Compound	Symmetry	Functional	Remark	net magnetization [μB/atom]
SrGeCl4	Pmn21	r²SCAN+rVV10	-	0.00
BaIn2	P63/mmc	DFT-r2SCAN	-	0.00
LaIrSi3	I4mm	DFT (LDA)	-	0.00
CaRhH7	Imm2	DFT-r2SCAN	-	0.00
TaW2B2	P4/mbm	DFT-r2SCAN	-	0.00
ScMg6In3B8	P-6m2	DFT-r2SCAN	-	0.00
Rb2GeTe2S	C2/m	r²SCAN+rVV10	-	0.00
HgTaO3	Amm2	DFT-HSE06	-	0.09
LiPt2	Fd-3m	DFT-PBEsol	-	0.00
NbO2Cl2	P-1	r²SCAN+D4	-	0.00
RbNbMoO6	P2	DFT-r2SCAN	-	0.00
Ga(H2PO2)3	R-3	DFT-r2SCAN	-	0.00
PaHfTc2	Fm-3m	DFT-r2SCAN	-	0.00
Tl2FeGaSe4	P-4m2	r²SCAN+rVV10	-	0.00
Zr3Mo2Al3B	P-62m	DFT-r2SCAN	-	0.00
CaBeO2	I-42d	DFT-r2SCAN	-	0.00
NaAu3S2	R-3m	DFT-r2SCAN	-	0.00
RbTeO3	Fm-3m	DFT-r2SCAN	-	0.00
K3BN2	Pnnm	r²SCAN+rVV10	-	0.00
ThCr2Si2-type YIr2Si2	-	DFT-r2SCAN	-	0.00
NaHf2N3	Immm	DFT-PBEsol	-	0.00
chromatite (CaCrO4)	-	r²SCAN+rVV10	-	0.00
KAlSiO4	P31c	DFT-r2SCAN	-	0.00
HoPd2Pb	Pmmn	DFT-r2SCAN	4f moments left out	0.00